Pt6AgIn in P4/mmm, no. 123 by mBEEF -> density of states within about 0.4 eV of the Fermi level 0.795 states/eV per atom
Sc2CuGa2 in P4/mbm, no. 127, neutral scandium-on-gallium antisite (Sc_Ga), 30-atom supercell by r²SCAN -> density of states within about 0.4 eV of the Fermi level 0.573 states/eV per atom
Ti2CoAl2 in I4mm, no. 107, neutral vacant aluminum site (Va_Al) (4-fold site), 25-atom supercell by GGA-PBEsol -> density of states within about 0.4 eV of the Fermi level 0.874 states/eV per atom
LaNiAuSn2 in Cmme, no. 67, arsenic substituting for tin (As_Sn) (5-fold site), site fraction 1/12 by GGA-PBEsol -> density of states within about 0.4 eV of the Fermi level 0.418 states/eV per atom